Relaxed structures from a DFT study of Mg on Ga's site next to S on As's site in GaAs (F-43m)

They can include metastable forms and reference structures, such as a clean host or a free molecule. Learned potentials proposed many of the starting structures, and made any amorphous part.

A periodic cell (As127Ga127MgS), relaxed in HSE06:
256
Lattice="-11.3671 11.3671 11.3671 11.3671 -11.3671 11.3671 11.3671 11.3671 -11.3671" pbc="T T T"
As 9.926 12.793 -9.924
Ga 11.376 8.535 -8.529
Ga 8.516 11.37 -8.513
As 7.109 7.109 -7.108
As 12.789 7.106 -7.105
As 9.947 9.948 -7.105
As 7.095 12.79 -7.096
Ga 5.689 5.686 -5.686
Ga 11.369 5.687 -5.685
Ga 8.528 8.528 -5.685
Ga 5.679 11.366 -5.68
As 7.111 4.27 -4.263
As 12.787 4.263 -4.263
As 4.263 7.102 -4.263
As 9.949 7.108 -4.263
As 7.104 9.946 -4.263
As 4.261 12.788 -4.26
Ga 11.364 2.842 -2.843
Ga 17.053 2.841 -2.842
Ga 2.843 5.678 -2.84
Ga 8.528 5.687 -2.846
Ga 14.21 5.683 -2.844
Ga 5.683 8.523 -2.843
Ga 11.37 8.529 -2.845
Ga 2.842 11.365 -2.841
Ga 8.524 11.369 -2.844
Ga 5.683 14.211 -2.842
As 12.786 1.422 -1.42
As 18.474 1.423 -1.419
As 4.259 4.25 -1.424
As 9.942 4.26 -1.422
As 15.63 4.263 -1.421
As 1.421 7.102 -1.42
As 7.102 7.101 -1.422
As 12.787 7.104 -1.424
As 4.263 9.945 -1.42
As 9.945 9.946 -1.424
As 1.423 12.788 -1.422
As 7.105 12.789 -1.421
As 4.264 15.633 -1.419
As 1.444 18.494 -1.428
Ga 0.003 0.045 0.02
Ga 11.364 -0.001 0
Ga 17.053 0.001 -0.001
Ga 2.816 2.834 -0.008
Ga 8.515 2.834 -0.008
Ga 14.21 2.84 -0.002
Ga -0.002 5.686 0.006
Ga 5.675 5.674 -0.008
Ga 11.366 5.68 -0.007
Ga 2.84 8.523 0
Ga 8.521 8.525 -0.007
Ga 0.003 11.366 -0.004
Ga 5.681 11.369 -0.002
Ga 2.842 14.211 -0.001
As 7.111 -1.42 1.427
As 12.787 -1.421 1.421
As 4.259 1.418 1.408
As 9.942 1.42 1.418
As 15.63 1.421 1.421
As 1.421 4.27 1.427
As 7.1 4.259 1.417
As 12.786 4.261 1.419
As -1.425 7.109 1.425
As 4.261 7.101 1.418
As 9.94 7.099 1.413
As 1.421 9.946 1.421
As 7.102 9.945 1.419
As -1.413 12.79 1.412
As 4.263 12.789 1.421
As 1.422 15.64 1.412
As -1.415 18.478 1.418
As 4.267 18.451 1.443
Ga 5.689 -2.843 2.844
Ga 11.369 -2.842 2.845
Ga 2.843 0.002 2.835
Ga 8.528 -0.003 2.845
Ga 14.21 -0.002 2.84
Ga -0.002 2.848 2.844
Ga 5.675 2.834 2.832
Ga 11.366 2.836 2.837
Ga 17.049 2.843 2.843
Ga -2.845 5.687 2.845
Ga 2.838 5.687 2.845
Ga 8.519 5.678 2.836
Ga 14.213 5.676 2.834
Ga -0.001 8.528 2.845
Ga 5.677 8.525 2.837
Ga 11.363 8.522 2.82
Ga -2.83 11.37 2.832
Ga 2.839 11.369 2.841
Ga 8.517 11.373 2.834
Ga 0.001 14.216 2.835
Ga 5.684 14.208 2.844
Ga -2.839 17.054 2.838
Ga 2.844 17.042 2.854
As 12.768 7.091 4.249
As 9.933 9.927 4.249
As -4.241 12.793 4.242
As 7.109 -4.266 4.267
As 12.789 -4.263 4.264
As 4.263 -1.42 4.26
As 9.949 -1.421 4.266
As 15.633 -1.422 4.26
As 1.421 1.422 4.26
As 7.102 1.42 4.259
As 12.788 1.418 4.261
As -1.425 4.268 4.267
As 4.261 4.26 4.259
As 9.94 4.256 4.257
As 15.627 4.265 4.266
As -4.265 7.111 4.269
As 1.42 7.108 4.266
As 7.097 7.099 4.257
As -1.422 9.948 4.264
As 4.26 9.946 4.262
As 1.419 12.792 4.26
As 7.106 12.786 4.266
As -1.417 15.635 4.259
As 4.264 15.621 4.271
Ga 14.211 8.486 5.644
Ga 11.328 11.37 5.644
Ga 11.376 -5.687 5.693
Ga 2.845 -2.842 5.681
Ga 8.528 -2.843 5.685
Ga 14.213 -2.844 5.683
Ga 0 0.004 5.681
Ga 5.683 -0.001 5.681
Ga 11.37 -0.003 5.686
Ga -2.849 2.849 5.685
Ga 2.84 2.842 5.681
Ga 8.521 2.836 5.682
Ga 14.209 2.837 5.682
Ga -0.001 5.687 5.686
Ga 5.677 5.68 5.682
Ga 11.363 5.663 5.68
Ga -2.846 8.535 5.693
Ga 2.838 8.529 5.686
Ga 8.504 8.522 5.68
Ga -5.664 11.412 5.687
Ga -0.003 11.371 5.683
Ga 5.678 11.368 5.682
Ga -2.84 14.215 5.681
Ga 2.84 14.205 5.687
S 12.675 9.834 6.992
As 4.266 -4.265 7.103
As 9.947 -4.263 7.106
As 1.423 -1.418 7.102
As 7.104 -1.421 7.103
As 12.79 -1.423 7.106
As -1.424 1.425 7.103
As 4.263 1.422 7.102
As 9.945 1.418 7.104
As -4.271 4.273 7.106
As 1.421 4.263 7.103
As 7.102 4.261 7.102
As 12.788 4.257 7.104
As -7.112 7.127 7.127
As -1.422 7.106 7.106
As 4.26 7.104 7.104
As 9.933 7.091 7.085
As -4.27 9.95 7.107
As 1.418 9.949 7.106
As 7.098 9.947 7.104
As -1.423 12.789 7.104
As 4.262 12.787 7.107
Ga 8.516 -5.671 8.527
Ga 5.679 -2.838 8.524
Ga 11.367 -2.844 8.529
Ga 2.842 0.001 8.523
Ga 8.524 -0.002 8.527
Ga 0.003 2.838 8.524
Ga 5.681 2.84 8.527
Ga 11.365 2.837 8.525
Ga -2.83 5.675 8.527
Ga 2.839 5.683 8.527
Ga 8.517 5.676 8.53
Ga 14.207 5.679 8.523
Ga -0.003 8.525 8.529
Ga 5.678 8.524 8.525
Ga 11.328 8.486 8.528
Ga -2.848 11.369 8.527
Ga 2.839 11.368 8.526
Ga 8.52 11.366 8.523
Ga -5.692 14.201 8.5
Ga 11.37 -8.505 8.57
Ga -5.664 8.529 8.57
As 7.095 -4.254 9.948
As 4.261 -1.418 9.946
As 9.943 -1.422 9.95
As 1.423 1.42 9.946
As 7.105 1.421 9.947
As -1.413 4.254 9.948
As 4.263 4.263 9.947
As 9.95 4.265 9.944
As 1.419 7.102 9.949
As 7.106 7.108 9.944
As -1.423 9.947 9.947
As 4.262 9.949 9.945
As 9.968 9.97 9.939
As -4.276 12.785 9.943
As 12.751 -9.928 9.963
As 9.925 -7.082 9.95
As -4.241 7.084 9.95
As -7.088 9.91 9.963
Ga 8.525 -8.519 11.373
Ga 5.682 -5.681 11.368
Ga 2.842 -2.843 11.362
Ga 8.518 -2.84 11.374
Ga -0.002 0 11.362
Ga 5.683 0.001 11.369
Ga -2.84 2.841 11.368
Ga 2.842 2.841 11.369
Ga 8.527 2.843 11.366
Ga -5.678 5.684 11.372
Ga 0.001 5.677 11.374
Ga 5.684 5.686 11.366
Ga 11.368 5.699 11.355
Ga -8.481 8.529 11.387
Ga -2.84 8.524 11.373
Ga 2.84 8.529 11.363
Ga 8.54 8.527 11.355
Ga -5.692 11.342 11.359
As 7.1 -7.101 12.791
As 4.26 -4.259 12.79
As 1.421 -1.42 12.782
As 7.096 -1.419 12.798
As -1.418 1.419 12.79
As 4.264 1.423 12.791
As -4.259 4.259 12.791
As 1.422 4.255 12.798
As 7.108 4.267 12.784
As -1.417 7.101 12.792
As 4.264 7.113 12.779
As -9.943 9.95 12.78
As 7.114 9.948 12.78
Ga 5.671 -2.84 14.223
Ga 2.84 -0.002 14.203
Ga 0.001 2.83 14.224
Ga 5.689 2.848 14.209
Ga -2.839 5.681 14.212
Ga 2.844 5.696 14.199
Ga 5.69 8.527 14.202
As -1.415 4.261 15.636
As 4.267 4.285 15.609
As 4.255 -1.397 15.652
As 1.444 1.414 15.652
Ga 5.671 -5.668 17.051
Ga -2.827 2.83 17.051
Ga 2.886 2.862 17.054
Ga -5.677 5.677 17.052
As 4.279 1.438 18.435
As -1.399 1.414 18.495
As -4.253 4.255 18.473
As 1.424 4.256 18.474
Mg 2.755 -0.085 19.807

A periodic cell (As127Ga127MgS), relaxed in DD-r2SCAN (8.6% exact exchange):
256
Lattice="-11.3151 11.3151 11.3151 11.3151 -11.3151 11.3151 11.3151 11.3151 -11.3151" pbc="T T T"
As 9.879 12.734 -9.878
Ga 11.323 8.495 -8.489
Ga 8.476 11.317 -8.473
As 7.075 7.076 -7.075
As 12.73 7.073 -7.072
As 9.901 9.902 -7.072
As 7.062 12.731 -7.063
Ga 5.663 5.66 -5.659
Ga 11.316 5.661 -5.658
Ga 8.489 8.488 -5.658
Ga 5.652 11.313 -5.653
As 12.727 4.243 -4.243
As 7.078 4.25 -4.243
As 4.243 7.069 -4.243
As 9.903 7.075 -4.243
As 7.071 9.9 -4.243
As 4.241 12.729 -4.24
Ga 11.311 2.829 -2.829
Ga 16.974 2.828 -2.828
Ga 2.83 5.651 -2.826
Ga 8.489 5.661 -2.832
Ga 14.144 5.656 -2.831
Ga 5.656 8.484 -2.83
Ga 11.317 8.489 -2.832
Ga 2.828 11.312 -2.827
Ga 8.484 11.316 -2.831
Ga 5.656 14.146 -2.828
As 12.726 1.415 -1.413
As 18.389 1.416 -1.412
As 4.238 4.23 -1.418
As 9.896 4.241 -1.415
As 15.558 4.243 -1.414
As 1.413 7.07 -1.413
As 7.068 7.068 -1.415
As 12.728 7.071 -1.417
As 4.243 9.899 -1.413
As 9.898 9.9 -1.417
As 1.416 12.729 -1.415
As 7.071 12.73 -1.414
As 4.244 15.561 -1.412
As 1.436 18.409 -1.421
Ga 0.002 0.044 0.021
Ga 11.311 -0.001 0
Ga 16.974 0 0
Ga 2.802 2.821 -0.007
Ga 8.475 2.821 -0.008
Ga 14.144 2.827 -0.002
Ga 5.648 5.648 -0.008
Ga -0.003 5.66 0.007
Ga 11.313 5.653 -0.006
Ga 2.826 8.484 0
Ga 8.481 8.485 -0.006
Ga 14.143 8.484 -0.005
Ga 0.003 11.313 -0.004
Ga 5.654 11.316 -0.002
Ga 11.312 11.315 -0.005
Ga 2.828 14.146 0
As 7.078 -1.414 1.422
As 12.727 -1.415 1.415
As 4.238 1.411 1.402
As 9.896 1.413 1.412
As 15.558 1.414 1.415
As 7.067 4.239 1.41
As 12.726 4.241 1.412
As 1.413 4.25 1.422
As -1.419 7.076 1.419
As 4.241 7.068 1.412
As 9.894 7.066 1.407
As 1.413 9.9 1.415
As 7.068 9.899 1.412
As -1.407 12.731 1.406
As 4.242 12.73 1.415
As 1.415 15.568 1.407
As -1.41 18.393 1.413
As 4.246 18.366 1.437
Ga 5.662 -2.831 2.832
Ga 11.316 -2.83 2.833
Ga 2.83 0.002 2.823
Ga 8.489 -0.004 2.833
Ga 14.144 -0.003 2.828
Ga -0.003 2.835 2.832
Ga 5.649 2.821 2.819
Ga 11.313 2.822 2.825
Ga 16.97 2.83 2.831
Ga 14.148 5.649 2.821
Ga -2.833 5.661 2.833
Ga 2.824 5.661 2.833
Ga 8.479 5.652 2.823
Ga -0.002 8.488 2.833
Ga 5.65 8.485 2.825
Ga 11.31 8.483 2.808
Ga -2.817 11.317 2.82
Ga 2.825 11.316 2.828
Ga 8.477 11.32 2.821
Ga 5.657 14.143 2.831
Ga 0 14.15 2.823
Ga -2.826 16.976 2.826
Ga 2.83 16.963 2.842
As 7.075 -4.247 4.248
As 12.73 -4.244 4.245
As 4.243 -1.414 4.241
As 9.903 -1.415 4.247
As 15.56 -1.416 4.241
As 1.413 1.415 4.241
As 7.068 1.413 4.24
As 12.728 1.412 4.242
As -1.419 4.248 4.248
As 4.241 4.241 4.24
As 9.894 4.236 4.238
As 15.555 4.245 4.247
As -4.246 7.078 4.25
As 1.413 7.075 4.247
As 7.063 7.066 4.238
As 12.709 7.058 4.23
As -1.416 9.902 4.245
As 4.239 9.9 4.242
As 9.886 9.882 4.23
As -4.222 12.734 4.223
As 1.412 12.733 4.241
As 7.072 12.727 4.247
As -1.411 15.563 4.24
As 4.243 15.549 4.252
Ga 14.147 8.445 5.617
Ga 11.273 11.319 5.617
Ga 11.323 -5.661 5.667
Ga 2.832 -2.829 5.655
Ga 8.489 -2.83 5.66
Ga 14.147 -2.831 5.658
Ga -0.001 0.004 5.656
Ga 5.656 -0.001 5.655
Ga 11.317 -0.004 5.661
Ga -2.837 2.835 5.659
Ga 2.826 2.829 5.655
Ga 8.481 2.822 5.657
Ga 14.143 2.824 5.656
Ga 11.31 5.636 5.654
Ga -0.002 5.661 5.66
Ga 5.65 5.653 5.657
Ga -2.834 8.495 5.667
Ga 2.824 8.489 5.661
Ga 8.464 8.483 5.654
Ga -0.004 11.319 5.658
Ga 5.651 11.315 5.656
Ga -5.638 11.36 5.661
Ga -2.827 14.15 5.656
Ga 2.826 14.14 5.662
S 12.616 9.788 6.96
As 4.245 -4.246 7.071
As 9.901 -4.244 7.074
As 1.416 -1.412 7.07
As 7.071 -1.415 7.071
As 12.73 -1.417 7.075
As -1.418 1.418 7.071
As 4.243 1.415 7.07
As 9.898 1.412 7.072
As 1.413 4.243 7.071
As 7.069 4.241 7.07
As 12.728 4.237 7.072
As -4.252 4.253 7.074
As -7.08 7.093 7.095
As -1.416 7.073 7.074
As 4.239 7.071 7.072
As 9.886 7.058 7.053
As -4.251 9.904 7.075
As 1.41 9.903 7.075
As 7.065 9.901 7.072
As -1.418 12.731 7.072
As 4.241 12.728 7.075
Ga 11.317 -8.466 8.531
Ga 8.475 -5.645 8.489
Ga 5.652 -2.825 8.485
Ga 11.314 -2.831 8.491
Ga 2.829 0.001 8.484
Ga 8.484 -0.003 8.488
Ga 0.003 2.825 8.485
Ga 5.654 2.826 8.488
Ga 11.312 2.824 8.487
Ga -2.818 5.648 8.489
Ga 8.477 5.649 8.492
Ga 2.825 5.656 8.488
Ga 14.141 5.652 8.485
Ga 11.273 8.445 8.491
Ga -5.638 8.489 8.531
Ga -0.004 8.486 8.491
Ga 5.651 8.485 8.487
Ga -2.836 11.317 8.489
Ga 2.825 11.316 8.488
Ga 8.48 11.313 8.485
Ga -5.666 14.136 8.461
As 12.69 -9.882 9.92
As 9.879 -7.049 9.905
As 7.062 -4.235 9.903
As 4.241 -1.412 9.901
As 9.896 -1.416 9.904
As 1.416 1.413 9.901
As 7.071 1.414 9.902
As -1.407 4.234 9.903
As 4.242 4.243 9.902
As 9.903 4.245 9.899
As -4.222 7.051 9.905
As 1.412 7.069 9.904
As 7.072 7.075 9.899
As -7.054 9.862 9.92
As -1.418 9.901 9.902
As 4.242 9.904 9.9
As 9.921 9.924 9.894
As -4.257 12.726 9.897
Ga 8.485 -8.481 11.321
Ga 5.655 -5.656 11.317
Ga 8.478 -2.828 11.322
Ga 5.656 0 11.318
Ga -2.828 2.828 11.316
Ga 2.828 2.828 11.318
Ga 8.487 2.83 11.315
Ga -5.653 5.658 11.321
Ga 0 5.651 11.322
Ga 5.657 5.659 11.314
Ga 11.315 5.672 11.304
Ga -8.443 8.489 11.336
Ga -2.827 8.484 11.322
Ga 2.826 8.49 11.312
Ga 8.499 8.487 11.304
Ga -5.666 11.289 11.308
As 7.066 -7.068 12.734
As 4.24 -4.24 12.731
As 1.413 -1.414 12.724
As 7.063 -1.413 12.74
As -1.412 1.412 12.731
As 4.244 1.416 12.733
As -4.241 4.239 12.733
As 1.415 4.235 12.74
As 7.074 4.247 12.725
As -1.411 7.068 12.734
As 4.243 7.08 12.721
As -9.899 9.904 12.723
As 7.081 9.902 12.722
Ga 2.826 -0.002 14.139
Ga 5.662 2.834 14.144
Ga -2.827 5.654 14.148
Ga 2.83 5.67 14.135
Ga 5.663 8.487 14.138
Ga 5.645 -2.828 14.159
Ga 0 2.817 14.159
As 4.246 4.266 15.538
As 4.235 -1.391 15.58
As 1.436 1.408 15.58
As -1.41 4.241 15.565
Ga 5.645 -5.643 16.974
Ga -2.816 2.817 16.974
Ga 2.872 2.849 16.976
Ga -5.652 5.651 16.974
As 4.261 1.433 18.349
As -1.394 1.408 18.41
As -4.235 4.235 18.389
As 1.416 4.236 18.391
Mg 2.743 -0.085 19.717

A periodic cell (As127Ga127MgS), relaxed in r2SCAN:
256
Lattice="-11.3357 11.3357 11.3357 11.3357 -11.3357 11.3357 11.3357 11.3357 -11.3357" pbc="T T T"
As 9.897 12.757 -9.896
Ga 11.344 8.511 -8.505
Ga 8.491 11.338 -8.489
As 7.088 7.089 -7.088
As 12.753 7.086 -7.085
As 9.919 9.92 -7.085
As 7.075 12.754 -7.076
Ga 5.673 5.67 -5.669
Ga 11.337 5.671 -5.669
Ga 8.504 8.504 -5.668
Ga 5.663 11.334 -5.663
As 7.091 4.258 -4.25
As 12.751 4.251 -4.251
As 4.251 7.082 -4.25
As 9.921 7.088 -4.251
As 7.083 9.918 -4.251
As 4.248 12.752 -4.247
Ga 11.332 2.834 -2.835
Ga 17.005 2.833 -2.833
Ga 2.835 5.661 -2.832
Ga 8.504 5.671 -2.837
Ga 14.17 5.667 -2.836
Ga 5.667 8.499 -2.835
Ga 11.338 8.505 -2.837
Ga 2.834 11.333 -2.833
Ga 8.499 11.337 -2.836
Ga 5.666 14.172 -2.833
As 12.749 1.417 -1.416
As 18.422 1.419 -1.415
As 4.246 4.238 -1.42
As 9.914 4.248 -1.418
As 15.587 4.251 -1.417
As 1.416 7.082 -1.415
As 7.081 7.081 -1.418
As 12.751 7.084 -1.419
As 4.25 9.917 -1.416
As 9.916 9.918 -1.419
As 1.419 12.752 -1.418
As 7.084 12.754 -1.417
As 4.251 15.59 -1.415
As 1.439 18.442 -1.423
Ga 0.002 0.045 0.021
Ga 11.332 -0.001 0
Ga 17.005 0 0
Ga 2.806 2.826 -0.007
Ga 8.491 2.826 -0.008
Ga 14.17 2.832 -0.002
Ga -0.003 5.67 0.007
Ga 5.659 5.658 -0.008
Ga 11.333 5.663 -0.006
Ga 2.832 8.499 0
Ga 8.496 8.501 -0.006
Ga 14.169 8.5 -0.005
Ga 0.003 11.334 -0.004
Ga 5.664 11.337 -0.002
Ga 11.333 11.336 -0.005
Ga 2.833 14.172 0
As 7.091 -1.417 1.424
As 12.751 -1.417 1.417
As 4.246 1.413 1.404
As 9.914 1.416 1.415
As 15.586 1.417 1.418
As 7.079 4.246 1.413
As 12.749 4.248 1.415
As 1.416 4.258 1.424
As -1.421 7.089 1.422
As 4.249 7.081 1.415
As 9.912 7.079 1.41
As 1.416 9.918 1.417
As 7.081 9.917 1.415
As -1.41 12.754 1.408
As 4.25 12.754 1.418
As 1.417 15.596 1.409
As -1.412 18.427 1.415
As 4.254 18.4 1.44
Ga 5.673 -2.836 2.837
Ga 11.337 -2.835 2.838
Ga 2.835 0.002 2.828
Ga 8.504 -0.004 2.838
Ga 14.17 -0.003 2.833
Ga -0.003 2.84 2.837
Ga 5.659 2.826 2.824
Ga 11.333 2.827 2.83
Ga 17.001 2.835 2.836
Ga -2.838 5.671 2.838
Ga 2.829 5.671 2.838
Ga 8.495 5.662 2.828
Ga 14.174 5.659 2.826
Ga -0.002 8.504 2.838
Ga 5.66 8.501 2.83
Ga 11.331 8.498 2.813
Ga -2.823 11.338 2.825
Ga 2.83 11.337 2.833
Ga 8.492 11.341 2.826
Ga 0 14.176 2.828
Ga 5.668 14.169 2.836
Ga -2.832 17.007 2.831
Ga 2.835 16.994 2.847
As 4.251 -1.417 4.249
As 15.589 -1.419 4.248
As 1.416 1.418 4.249
As 7.081 1.416 4.247
As 4.249 4.248 4.247
As 9.912 4.243 4.246
As 7.076 7.079 4.246
As 12.732 7.07 4.237
As 9.903 9.899 4.237
As -4.229 12.757 4.231
As 1.414 12.756 4.248
As -1.414 15.591 4.248
As 7.088 -4.254 4.256
As 12.753 -4.251 4.253
As 9.921 -1.417 4.255
As 12.751 1.414 4.25
As -1.421 4.255 4.256
As 15.583 4.252 4.255
As -4.254 7.091 4.257
As 1.415 7.088 4.255
As -1.419 9.92 4.253
As 4.247 9.919 4.25
As 7.085 12.751 4.255
As 4.251 15.578 4.26
Ga 14.173 8.46 5.627
Ga 11.293 11.34 5.627
Ga 11.344 -5.672 5.678
Ga 2.837 -2.834 5.666
Ga 8.504 -2.835 5.67
Ga 14.172 -2.837 5.668
Ga -0.001 0.004 5.666
Ga 5.667 -0.001 5.666
Ga 11.338 -0.004 5.671
Ga -2.842 2.84 5.669
Ga 2.832 2.834 5.666
Ga 8.496 2.827 5.667
Ga 14.169 2.829 5.666
Ga 11.331 5.647 5.665
Ga -0.002 5.671 5.671
Ga 5.66 5.663 5.667
Ga -2.839 8.511 5.677
Ga 2.829 8.505 5.671
Ga 8.479 8.498 5.665
Ga -0.004 11.34 5.668
Ga 5.661 11.336 5.666
Ga -5.648 11.381 5.672
Ga -2.833 14.176 5.666
Ga 2.831 14.166 5.672
S 12.639 9.806 6.973
As 4.253 -4.254 7.084
As 9.919 -4.251 7.087
As 1.418 -1.415 7.082
As 7.084 -1.417 7.084
As 12.754 -1.42 7.087
As -1.421 1.42 7.084
As 4.25 1.417 7.083
As 9.916 1.414 7.085
As 7.081 4.248 7.083
As 12.752 4.245 7.085
As -4.26 4.261 7.087
As 1.416 4.251 7.084
As -7.092 7.106 7.109
As -1.419 7.086 7.087
As 4.247 7.084 7.085
As 9.903 7.07 7.066
As -4.26 9.922 7.088
As 1.413 9.921 7.087
As 7.078 9.919 7.085
As -1.42 12.754 7.085
As 4.249 12.751 7.088
Ga 11.338 -8.481 8.548
Ga 8.491 -5.655 8.504
Ga 5.663 -2.83 8.501
Ga 11.334 -2.837 8.506
Ga 2.834 0.001 8.5
Ga 8.499 -0.003 8.504
Ga 0.003 2.83 8.501
Ga 5.665 2.832 8.504
Ga 11.333 2.829 8.502
Ga -2.823 5.658 8.505
Ga 2.83 5.666 8.504
Ga 8.492 5.66 8.507
Ga 14.167 5.663 8.5
Ga -5.648 8.505 8.547
Ga -0.004 8.502 8.506
Ga 5.661 8.5 8.502
Ga 11.293 8.46 8.506
Ga -2.841 11.338 8.504
Ga 2.83 11.337 8.503
Ga 8.495 11.334 8.5
Ga -5.677 14.162 8.476
As 12.714 -9.901 9.937
As 9.897 -7.062 9.924
As 7.075 -4.243 9.921
As 4.248 -1.414 9.919
As 9.915 -1.418 9.923
As 1.419 1.415 9.919
As 7.084 1.417 9.92
As -1.41 4.242 9.921
As 4.25 4.251 9.92
As 9.921 4.252 9.917
As -4.229 7.064 9.923
As 1.414 7.082 9.923
As 7.085 7.088 9.917
As -7.069 9.882 9.937
As -1.42 9.919 9.92
As 4.249 9.922 9.918
As 9.939 9.942 9.913
As -4.265 12.749 9.915
Ga 8.501 -8.496 11.342
Ga 5.666 -5.666 11.337
Ga 8.494 -2.833 11.343
Ga 5.666 0 11.338
Ga -2.833 2.833 11.337
Ga 2.833 2.833 11.338
Ga 8.502 2.835 11.335
Ga -5.663 5.668 11.342
Ga 0 5.661 11.343
Ga 5.668 5.67 11.335
Ga 11.335 5.682 11.325
Ga -2.833 8.5 11.342
Ga 2.831 8.506 11.332
Ga 8.515 8.502 11.325
Ga -5.677 11.309 11.328
Ga -8.458 8.505 11.357
As 1.416 -1.417 12.747
As 7.087 4.254 12.749
As 4.251 7.093 12.744
As -9.917 9.922 12.745
As 7.094 9.92 12.745
As 7.079 -7.081 12.757
As 4.248 -4.248 12.755
As 7.075 -1.415 12.763
As -1.415 1.415 12.755
As 4.251 1.419 12.756
As -4.249 4.246 12.757
As 1.417 4.243 12.763
As -1.414 7.081 12.758
Ga 5.655 -2.833 14.185
Ga 2.831 -0.002 14.165
Ga 0 2.822 14.185
Ga 5.672 2.839 14.17
Ga -2.832 5.665 14.173
Ga 2.835 5.68 14.16
Ga 5.673 8.503 14.163
As 4.243 -1.393 15.609
As 1.439 1.411 15.609
As -1.412 4.249 15.593
As 4.254 4.273 15.566
Ga 5.655 -5.653 17.005
Ga -2.82 2.822 17.005
Ga 2.878 2.854 17.007
Ga -5.662 5.661 17.005
As -1.396 1.411 18.444
As 4.267 1.434 18.384
As -4.242 4.243 18.422
As 1.419 4.243 18.424
Mg 2.745 -0.087 19.751
